DFT results

| formula | symmetry | case | method | remark | result |
|---|---|---|---|---|---|
| fergusonite TaGdO4 | C2/c | Au substituting for Ta (Au(Ta)), 1 out of 4 | HSE | doubtful | calculated width of the largest electronic gap close to EF 2.897 eV |
| Li2NiO2 | P-3m1 | (0001) surface, 14.8 Å film | r²SCAN | - | maximum site-projected spin moment 1.626 μ_B |
| ZnPt9Sc2 | P4/mmm | neutral vacant Pt site (Va(Pt)) (site 2 of 4), periodic cell with 24 atoms | DFT-LDA | - | DOS near EF (about ±0.4 eV) 0.671 states/eV per atom |
| AgYSrSTe2 | Cmcm | (010) surface, 7.1 Å thick film | HISS | - | calculated band-gap energy 2.04 eV |
| Ir4RhAl5 | P4/mmm | (110) surface, 8.5 Å film | r²SCAN | - | nearest-neighbor distance averaged over all atoms 2.538 Å; film thickness t from the outermost nuclear positions 6.600 Å; minimum distance between any two atoms 2.491 Å |
| Sn2Ge3C | Cm | neutral C interstitial, 30-atom cell, from the pure elements | SOGGA | doubtful: it includes the strain energy of another functional's geometry | E_form 1.37 eV |
| NbTiZrN3 | I4mm | (110) surface, 6.6 Å thick film | PET-OMat-S (machine-learned potential) | - | surface energy σ 0.98 J/m2 |
| BiMgBaF | P4/nmm | - | GGA-PBEsol | - | average volume per atom 26.1 Å³/atom |
| Hg2CuBSeS3 | P1 | - | PET-MAD-S 1.6+D3(BJ) (machine-learned potential) | - | E_mix (ref. CuHg2BS4 and CuHg2BSe4, both I-4) 0.442 meV/atom |
| Al4In4N2As3P3 | Cm | - | PET-MAD-S 1.6 (machine-learned potential) | - | E_form -0.41 eV/atom |
| NbZr3Si4C8 | Pm | - | r²SCAN | - | cell length a 5.671 Å; lattice parameter b 3.247 Å; cell parameter along the c axis 11.01 Å |
| ordered SnSi1.5Ge1.5C | I-4m2 | Ga substituting for Si (Ga(Si)) (next to 4 C), 1 out of 15 | r²SCAN+SOC | doubtful: it includes the strain energy of another functional's geometry | substitution energy E_sub -0.98 eV |
| MgYbGe | Pnma | (100) surface, 7.2 Å thick film | GGA-PBEsol | - | calculated band-gap energy 0.00 eV |
| Rh2CaGeP | I4mm | - | BEEF-vdW | - | average volume per atom 17.3 Å³/atom |
| Ni5Pt6Si | Cmmm | (010) surface, 11.5 Å thick film | DFT-LDA | - | net spin moment 0.33 Bohr magnetons per atom |
| Al4Ni2Mn | R-3m | - | HSE | - | DOS near EF (about ±0.4 eV) 0.218 states/eV per atom; electron spin polarization in an energy window around EF 25.70 %; maximum site-projected spin moment 3.825 μ_B |